First-principles data

* tetragonal Al2BP3 (I-4m2, #119), +6.75% shear strain between [110] and [001]: GGA-PBEsol calculated E_g (direct) 0.785 eV
* monoclinic InAu2Bi (Pm, #6), at 2 GPa: HSE06 (remark: doubtful: it relaxed to a cell whose proportions differ from the given one's by over 8%) cell volume per atom 22.3 Å³/atom
* tetragonal LaAu2Ge2 (I4/mmm, #139): HSEsol (remark: without LO-TO splitting) highest-frequency Γ mode without LO–TO splitting 261 cm^-1
* Zr2Ni2Sn (Cmmm): HISS calculated band gap E_g 0.00 eV
* orthorhombic W3Al5 (Pmmm, #47): TM density of electronic states g(E) within roughly 0.2 eV on either side of the Fermi level 0.493 states/eV per atom
* rhombohedral Ba2LuBiO6 (R-3, #148): r²SCAN calculated band gap E_g 2.28 eV
* rhombohedral Cd2BiSbO6 (R-3, #148): GGA-PBEsol Debye temperature Θ_D from the average sound velocity 389.3 K
* Zr2Pt2GeSi (R3m): r²SCAN (remark: without LO-TO splitting) highest-frequency Γ mode without LO–TO splitting 288 cm^-1
* tetragonal Sr2ScAg3 (P4/mmm, #123): r²SCAN basal-plane ρ_e-ph at room temperature 21.85 μΩ-cm, c-axis ρ_e-ph at room temperature 40.90 μΩ-cm, electron-phonon coupling strength λ 0.388, average distance an electron travels between collisions at room temperature 5.789 nm
* tetragonal MgNi2Al (P4/mmm, #123): r²SCAN (remark: doubtful) length of lattice vector c 6.170 Å
* hexagonal La2PdCuGe2 (P-6m2, #187), at 6 GPa: r²SCAN lattice parameter a 4.250 Å, length of lattice vector c 8.173 Å, density 7.703 g/cm^3, mean NN distance 2.698 Å, shortest Pd–neighbor distance in the first coordination shell 2.454 Å, longest Pd–neighbour distance in the first coordination sphere 2.454 Å
* monoclinic ordered Al0.5In0.5GaNAs (Pm, #6), +4.5% biaxial strain in the (001) plane: MVS calculated band gap E_g 0.85 eV